r2SCAN predicts that a vanadium-on-Al substitution in w-aluminum nitride (net spin 1 μB at charge +1 and 2 μB at charge 0) (remark: such energies were too low in their lab check) has a vertical luminescence energy for conduction-band electron capture, initial defect charge +1 of 2.14 eV, a vertical electron photoionization energy of the defect in charge state 0 of 3.65 eV, a photon energy of vertical emission on hole capture at charge 0, if radiative of 1.26 eV and a vertical hole photoionization energy of the defect in charge state +1 of 2.77 eV.
PBEsol gives anion-substituted WZ ZnO ([Se] = 2.08% of anions) (stress-free, Zn48O47Se cell, lowest unconstrained path found for polarization reversal in 48 formula units) (remark: not checked against measurements) a switching barrier Eb of 55.7 meV per formula unit.
r2SCAN predicts that a Rh-on-Ge substitution in zinc-blende GeSi in F-43m, #216 (ordered model, neutral, 1 unpaired electron) (remark: rough, as its electronic state depends on the k-points) has a smallest eigenvalue of the on-site force-constant matrix of Rh of 13.8 eV/Å², a middle eigenvalue of the on-site force-constant matrix of Rh of 13.8 eV/Å² and an on-site spring constant k_max of rhodium in the direction of greatest stiffness of 16.7 eV/Å².
G0W0@ωB97X-D3(BJ)//ωB97X-D3(BJ) predicts that gaseous AlMe(NH3) (name: ammine(methyl)aluminium) (remark: not checked against measurements) has a negative of the energy of occupied level 2 relative to vacuum, counted from the highest, degenerate levels grouped of 10.5 eV, a negative of the energy of occupied level 3 relative to vacuum, counted from the highest, degenerate levels grouped of 13.2 eV, a negative of the energy of occupied level 4 relative to vacuum, counted from the highest, degenerate levels grouped of 14.2 eV, a negative of the energy of occupied level 5 relative to vacuum, counted from the highest, degenerate levels grouped of 18.2 eV, a negative of the energy of occupied level 6 relative to vacuum, counted from the highest, degenerate levels grouped of 21.2 eV and a negative of the energy of occupied level 7 relative to vacuum, counted from the highest, degenerate levels grouped of 29.2 eV.
rev-vdW-DF2//r²SCAN+rVV10 gives the reaction InMe3 → InMe2* + Me* (dissociative adsorption) on bare rutile TiO2(110) (1.15 nm² cell) (remark: r2SCAN+rVV10 missed its lab check on barriers; sensitive to the slab's thickness) an activation energy with respect to the adsorbed reactant of 0.11 eV, a ΔE‡ measured from the infinitely separated reactants of -0.68 eV, a barrier for the reverse reaction of 0.34 eV and an overall reaction barrier, maximum energy rise from any state to a subsequent state of 0.11 eV.
PBEsol on HSE06 geometries predicts that a F-on-N substitution paired with a P-on-N substitution in wurtzite gallium nitride in P6_3mc, #186 (charge +1, spin 1/2, about C1 symmetry, nucleus: Ga with 3 N at 1.91 to 1.94 Å, 2.96 Å from the atom with the most spin) (remark: this charge is never the stable one; the isotropic part lacks core polarization) has an A_iso(⁶⁹Ga) of 389 MHz and an anisotropic part (A∥ − a_iso)/2 of the ⁶⁹Ga hyperfine interaction of 37.7 MHz.
ωB97M-V/C-PCM//B3LYP-D4 predicts that F⁻-mediated scission of the Si-Si σ bond in SiH3-SiH3 in water (cluster model of silicon) (1 further explicit water, etchant at 1 mol/L, associative path) (remark: this method missed its lab check; rough, as its top isn't a saddle; with so few waters the barrier may be far off) has an overall free-energy barrier ΔG‡ (25 °C, largest climb from the reactants or any earlier minimum) of 43.2 kJ/mol and a log10 of the pseudo-first-order Eyring rate constant per bond in s⁻¹ at 25 °C and 1 mol/L etchant of 5.2.
LAK on r²SCAN geometries predicts that an O atom (bonded to 2 Ga; 3.47 Å from the defect) at interstitial H (charge -1; as a hydroxyl; nearest metals Zn at 2.3 Å, Ga at 2.5 Å, Ga at 3.1 Å, Zn at 3.4 Å and Ga at 3.4 Å) in amorphous gallium zinc oxide with an atomic Ga:Zn ratio of 2:1 (remark: such values missed their lab check; a learned potential made the glass; metals trap two of the electrons; the sign means little, as η is near 1) has a ¹⁷O C_Q of -4.71 MHz.
rev-vdW-DF2 gives the reaction Ti(CH3)2Cp2* → Ti(cyclo[CCHCHCHCH])(CH3)2(Cp)* + H* on Si/Ti-terminated Ti5Si3(0001) (remark: this method puts whole depositions too far uphill; the program warned about an electronic state; an adsorbate's ring lies on the surface, and has nearly left its metal) a reaction energy for separately adsorbed reactants and products of -1.57 eV.
transition-state theory with Eckart tunneling on ωB97M-V//ωB97X-D3(BJ) predicts that the gas-phase oxidative addition Rh(CH2CHCH2)(CO)2 + GeH4 → RhH(CH2CHCH2)(GeH3)(CO)2 (remark: this method missed its lab check on rates; part of the path wasn't followed, so the barrier may be higher; may be far slower at low pressure) has a decadic logarithm of the fraction of reactive collisions in the infinite-pressure limit at 100 °C of -5.9, a decadic logarithm of the fraction of reactive collisions in the infinite-pressure limit at 200 °C of -5.6, a decadic logarithm of the fraction of reactive collisions in the infinite-pressure limit at 300 °C of -5.4 and a decadic logarithm of the fraction of reactive collisions in the infinite-pressure limit at 400 °C of -5.2.
r²SCAN with half a core hole predicts that an O atom (neighbours Zn at 1.90 Å (which has 4 O), Zn at 1.90 Å (4 O), Zn at 1.91 Å (4 O)) in amorphous Ga-Zn oxide (Ga:Zn = 1:2) (defect-free, quenched sample 3, 1 eV broadening, energy scale calibrated to ZnO's measured peak) (remark: such values missed their lab check; a learned potential made the glass) has an E_onset (O K-edge, σ = 0.25 Mb) of 531.24 eV, a centre of gravity of the oxygen K-edge X-ray absorption spectrum over 528–548 eV of 538.79 eV, an energy of the 1st of 3 peaks in the oxygen K-edge X-ray absorption spectrum of 536.8 eV, an O K-edge photoabsorption peak location (no. 2 of 3) of 539.7 eV and an energy position of peak 3 of 3 in the O K-edge absorption spectrum of 541.9 eV.
HSE06+D3(BJ) gives the sulfur vacancy with an added nitrogen atom near the interface of amorphous HfO2 deposited on monolayer WS2 (1.5 Å into the monolayer WS2 from interface 1) (remark: one site in one model; shallow levels aren't counted) an equilibrium charge state at EF = E_VBM of monolayer WS2 of 1 e and a ground-state defect charge q with εF at the monolayer WS2 conduction-band minimum of -1 e.
HSE06 on r²SCAN geometries gives a Ga atom (bonded to 4 O; 2.89 Å from the defect) at interstitial H (charge -1; as a hydroxyl; nearest metals Ga at 2.4 Å, In at 2.6 Å, Ga at 2.7 Å, Ga at 2.9 Å and Ga at 2.9 Å) in amorphous indium gallium oxide with an atomic In:Ga ratio of 1:5 (remark: such values missed their lab check; a learned potential made the glass; metals trap two of the electrons, and in HSE06 such forms are almost never as stable as charge +1) a C_Q (e²qQ/h) of ⁷¹Ga of 30.6 MHz.
r²SCAN molecular dynamics gives the recoil ejection of SiH from the surface of initially bare Si(100), with buckled dimers (p(2×2)), then modified (added H: 1.7 per nm²) (kick along the outward normal to the group SiH as a whole, which has 3 Si-Si bonds to the surface and whose Si lies 1.38 Å below the highest atom, 1.18 nm² cell at 0 K, one trajectory after a recoil of 9.505 eV) a restoring force on SiH at 6.91 fs of 3.52 eV/Å, a restoring force on SiH at 14.36 fs of 4.57 eV/Å, a restoring force on SiH at 23.42 fs of 3.98 eV/Å, a restoring force on SiH at 32.84 fs of 1.81 eV/Å, a restoring force on SiH at 44.25 fs of 1.31 eV/Å and a restoring force on SiH at 58.58 fs of 1.22 eV/Å.
DD-r²SCAN predicts that C on Si's site next to interstitial Na in alpha-quartz SiO2 in P3221 (in its lowest form at each charge) (remark: the pair may not be bound; the supercell may bias an open shell's anisotropy; not checked against measurements) has a lowest principal elastic dipole moment at charge +2 and EF = Ev (positive sign: defect expands the lattice) of -7.4 eV, an intermediate principal double-force moment of the defect (elastic dipole, positive = expansive), charge +2, Fermi level at the top of the valence band of -3.1 eV and a P1 in the +2 charge state for EF = Ev (elastic dipole principal values ordered P1 ≥ P2 ≥ P3, positive for dilatation of the crystal) of 7.7 eV.
ωB97M-V/SMD//B3LYP-D4 with 12 explicit outer waters gives the aqueous [Zn(C6H18N4)(H2O)2]²⁺ ion (octahedral, singlet, ligand bound by 4 amine N; ligand, in any protonation state: triethylenetetramine) a total IAO charge on the outer water molecules of 0.21 e.
DD-RSH-CAM predicts that a Pt interstitial defect in 1T-hafnium disulfide (remark: a lower state may be missing; a further charge may be stable; a charge may not be stable; this method missed its lab check) has a q_max (stable charge states) of 4 e.
r2SCAN predicts that a Si-on-Ga substitution paired with an In vacancy defect in IGZO in P2/m, #10 (with its cations ordered, on the In site with 6 O neighbours at a mean 2.19 Å, net spin 1 μB at charge -1 and 0 μB at charge -2) (remark: from an extrapolated curve; such values missed their lab check) has a Franck–Condon relaxation energy in charge state -1 after a vertical transition from charge state -2 of 0.35 eV and a Huang-Rhys parameter for charge state -1, from the relaxed geometry of charge state -2 of 7.1.
ωB97M-V on a saddle from the learned potential OrbMol-v2 predicts that the formation of [Cu(SiH2Cl)(acac)Cl] from [Cu(acac)] and SiH2Cl2 by gas-phase oxidative addition (acac: acetylacetonate) (remark: not checked against measurements; DFT didn't confirm this saddle) has a triplet-path TS energy relative to the isolated reactants (electronic, no ZPE) of 165.2 kJ/mol.
optB86b-vdW gives a bilayer of H-WSTe (Te-W-S from the bottom) on H-WSTe (S-W-Te from the bottom) sliding from AbA BcB to AbA CaC stacking (sites lettered from the bottom, anions in capitals) (remark: not checked against measurements; sensitive to the choice of valence shells) an energy per unit area required to separate the layers of 24.57 meV/Å^2, a sliding energy barrier of 14.62 meV per unit cell, a sliding energy barrier per unit area of 1.510 meV/Å^2 and a critical shear stress for interlayer sliding of 395 MPa.
vdW-DF2 gives adsorbed SiCl(CH3)3 on the bare (100) facet of TiC (coverage 0.82 per nm², intact) (remark: the same calculation in r2SCAN+rVV10 missed its lab check; at best metastable, as a reacted form is lower in r2SCAN+rVV10) an Ead (negative values indicate attraction to the surface) of -0.48 eV.
r²SCAN+rVV10 gives Ca-doped antipolar orthorhombic Pbca HfO2 with 6.25% Ca on the cation sites and 3.12% charge-compensating O vacancies on the O sites (clamped to the polar phase's (111) plane at -2% biaxial strain, in its own lowest orientation, one quasi-random Hf30Ca2O62 cell) an average Bader charge of Ca of 1.59 e, an average Bader charge of Hf of 2.72 e and an average Bader charge of O of -1.36 e.
r²SCAN+rVV10 gives anti-aligned bilayer CdCl2 under interlayer sliding (initial stacking AbC AcB, final stacking AbC BaC) (sites lettered from the bottom, anions in capitals) (remark: not checked against measurements) a C11 (2D, monolayer) of 33.0 N/m and a C12 (2D, monolayer) of 10.6 N/m.
binary-encounter-Bethe (BEB) theory on G0W0 levels//ωB97X-D3(BJ) gives gaseous Ir(EtCp)2 (name: bis(ethylcyclopentadienyl)iridium) (remark: not checked against measurements) a rate coefficient for ionization by electron impact (Maxwell–Boltzmann distribution, k_BT_e = 2 eV) of 4.7e-15 m³/s, a rate coefficient for ionization by electron impact (Maxwell–Boltzmann distribution, k_BT_e = 3 eV) of 2.1e-14 m³/s, a rate coefficient for ionization by electron impact (Maxwell–Boltzmann distribution, k_BT_e = 5 eV) of 9.1e-14 m³/s and a rate coefficient for ionization by electron impact (Maxwell–Boltzmann distribution, k_BT_e = 10 eV) of 3.8e-13 m³/s.